At the GGA-PBEsol level, a neutral native Mg interstitial ($\mathrm{Mg_{i}}$) in MgS (P6$_3$mc) (S-rich limit, 64-atom supercell) shows a defect formation enthalpy ΔH$_f$ of 6.0 eV.
At the GGA-PBE level, Ti$_2$GeSi$_3$ (C2) shows an average volume per atom of 15 Å^3/atom.
According to HSE, Sc2AlN3 (P21/m) has a calculated largest E$_g$ near the Fermi energy of 1.443 eV and a calculated energy gap between occupied and unoccupied states of 1.443 eV.
At the GGA-PBEsol level, TaWO$_4$ (P-42$_1$m) shows an average volume per atom of 11 Å^3/atom.
According to r²SCAN, the (11-20) surface of HfZrN$_2$ (P-6m2) (7.9 Å slab) has a surface energy per unit area of 2.6 J m-2.
According to HSE06@PBE, the (010) surface of Ta$_2$O$_5$ (Pmmn) (6.5 Å slab) has an ionization potential of 6.8 eV.
At the RPBE level, the (100) surface of TaNbTe$_8$ (P422) (13.3 Å slab) shows a workfunction of 4.4 eV.
At the r²SCAN level, TiAl (P-6m2) shows a unit-cell edge length a of 2.871 Å and a c of 4.630 Å.
According to GGA-PBEsol, Al$_4$ZrTiO$_{10}$ (Amm2) has a v$_t$ (polycrystal) of 4.702 km/s and a θ$_D$ from elastic constants of 710.0 K.
At the GGA-PBE level, the (001) surface of Na4IrO4 (I4/m) (9.4 Å film) (remark: doubtful: it includes the strain energy of another functional's geometry) shows a surface energy per unit area of 0.5 J m-2.
According to r²SCAN, a neutral P-on-Mn antisite ($\mathrm{P_{Mn}}$) in MnNiP (P-62m) (27-atom supercell) has a density of states within about 0.4 eV of the Fermi energy of 0.507 states/eV per atom, a spin polarisation near the Fermi level of -9.01 %, a total spin magnetic moment of the cell of 24.68 μ_B and a maximum spin magnetic moment on a single atom of 3.152 μ_B.
According to GGA-PBE, the (11-20) surface of ZrNbN$_2$ (P-6m2) (7.7 Å slab) has a ⟨d$_{NN}$⟩ of 2.130 Å, a vertical distance between the film's topmost and bottommost nuclei of 6.163 Å and a shortest nearest-neighbor distance of 2.022 Å.